Calculated properties

Within r2SCAN+rVV10, CdBe4Te5(100) surface in I-4m2 is found to have an E_surf of 0.49 J/m^2.
PdSi12As6(0001) surface in R-3 was studied in r²SCAN, where its E_surf equals 0.24 J/m^2.
Within r2SCAN+rVV10, Te8S(100) surface in C2 is found to have an E_surf of 0.23 J/m^2.
HgAl2SiP4(110) surface in I-42m was studied in r²SCAN, where its E_surf equals 0.89 J/m^2.
MnCo6As4(10-11) surface in P-6m2 was studied in r²SCAN, where its E_surf equals 1.23 J/m^2.
A (211)-oriented surface of trifluorosulfonium tetrafluoroborate ((SF3)(BF4)) in I23 was studied in r2SCAN+rVV10, where its E_surf equals 0.04 J/m^2.
Ti2Ni(110) surface in Fd-3m was studied in r²SCAN, where its E_surf equals 2.18 J/m^2.
Within r2SCAN+rVV10, the (01-13) surface of WB2S4 in P3m1 (remark: may be polar) is found to have an E_surf of 0.99 J/m^2.
A (103)-oriented surface of zinc tin diarsenide (ZnSnAs2) in P-42c was studied in r2SCAN+rVV10, where its E_surf equals 0.88 J/m^2.
Within r2SCAN+rVV10, NaIrSe2(0001) surface in P63/mmc (remark: may be polar) is found to have an E_surf of 1.04 J/m^2.
Within r²SCAN, the (112) surface of Zr3CuAu5 in I4mm is found to have an E_surf of 1.41 J/m^2.
RhBO3(12-30) surface in P63/m was studied in r²SCAN, where its E_surf equals 1.34 J/m^2.
Within r2SCAN+rVV10, Zr2Co2SnTe(01-15) surface in R3m (no spin) (remark: may be polar) is found to have an E_surf of 1.97 J/m^2.
Rb3CuO2F2(011) surface in Pmma was studied in r2SCAN+rVV10, where its E_surf equals 0.21 J/m^2.
Ti3Cr4C7(01-12) surface in R-3m (no spin) was studied in GGA-PBEsol, where its E_surf equals 2.74 J/m^2.
Within r²SCAN, monoclinic lutetium sesquioxide(401) surface in C2/m is found to have an E_surf of 1.17 J/m^2.